the barium platinum oxide Ba$_{6}$PtO$_{5}$ in #12 was studied in r²SCAN, where its single-crystal elastic constant C44 equals 28.8 GPa, its single-crystal elastic constant C55 equals 34.3 GPa, its single-crystal elastic constant C66 equals 22.1 GPa, its single-crystal elastic constant C15 equals -3.6 GPa, its single-crystal elastic constant C25 equals 2.1 GPa and its single-crystal elastic constant C35 equals -0.9 GPa.
Within r²SCAN, Sb$_{4}$O$_{5}$Br$_{2}$ in #14 is found to have a single-crystal elastic constant C46 of -1.1 GPa.
intermetallic FeRh$_{4}$Zn$_{3}$ in #47 was studied in r²SCAN, where its single-crystal elastic constant C44 equals 55.3 GPa, its single-crystal elastic constant C55 equals 115 GPa and its single-crystal elastic constant C66 equals 113 GPa.
the iron platinum germanide Fe$_{5}$Pt$_{6}$Ge in #71 was studied in r²SCAN, where its single-crystal elastic constant C44 equals 73.3 GPa, its single-crystal elastic constant C55 equals 138 GPa and its single-crystal elastic constant C66 equals 93.2 GPa.